DFT results

crystal  case  theory  remark  result
polar o-phase (Pca21) HfO<sub>2</sub> (010) film with 7 layers of metal ions and vacuum on both sides  c as the polar axis, unpassivated  r2SCAN+rVV10  not checked against measurements; the k-mesh can miss a band edge  ionisation energy on the higher-vacuum-level side 7.44 eV; ionisation energy I measured to the lower of the slab's two vacuum levels 7.22 eV; χ (face with higher E<sub>vac</sub>) 3.12 eV; χ (surface with lower E<sub>vac</sub>) 2.91 eV; calculated bandgap energy (counting any surface states) 4.32 eV
antipolar Pbca Hf<sub>0.5</sub>Zr<sub>0.5</sub>O<sub>2</sub> (010) slab in vacuum (8 cation layers)  orientation given in the axes of a 10.0 × 5.2 × 5.1 Å cell, Hf planes alternating with Zr planes, both faces clean  one-shot HSE06 on r2SCAN+rVV10 orbitals and geometries  this method missed its lab check; the k-mesh can miss a band edge  bulk-referenced IP of the surface with the higher vacuum energy 9.91 eV; bulk-referenced IP of the surface with the lower vacuum energy 8.93 eV
polar o-phase (Pca21) ZrO<sub>2</sub> (011) film with 8 layers of metal ions and vacuum on both sides  polar axis [001], H<sub>2</sub>O-covered surfaces (4 H<sub>2</sub>O/38 Å² each)  r2SCAN+rVV10  not checked against measurements; some molecules are loosely bound and turn easily; sensitive to the arrangement of H; the k-mesh can miss a band edge  ionization potential (IP) on the positive-polarization side 5.19 eV; VBM depth below the vacuum level of the negative polar face 6.06 eV; P+ surface electron affinity 2.12 eV; EA of the negatively polarized surface 2.99 eV; calculated bandgap energy (counting any surface states) 3.07 eV